Calculated properties

hexagonal cadmium selenide, Cu on the Cd site, 1 out of 18 by PBEsol+D3(BJ) (remark: doubtful) => net μ_spin per cell 0.039 μ_B, highest spin moment of any atom 0.012 μ_B
tetragonal AgLaOSe (P4/nmm), Cd on the Ag site, 1 out of 8 by r²SCAN => substitutional energy 0.84 eV
tetragonal Cu4YAs2(100) (P42/mnm), 7.3 Å thin film by PBEsol => γ_surf 1.22 J/m^2
monoclinic Cd4BeSe2S3 (C2) by PBEsol => polycrystalline longitudinal elastic wave velocity vl 4.263 km s⁻¹, isotropic aggregate VS 2.079 km s⁻¹, elastic Debye temperature θD 243.0 K